According to DFT-r2SCAN, Na3Y3(BO3)4 (space group P63mc, #186) has a splitting of the top two valence bands of 0.17 eV.
According to r²SCAN+rVV10, Rb3K4AgBr8 (space group C2/m) has a splitting of the top two valence bands of 0.26 eV.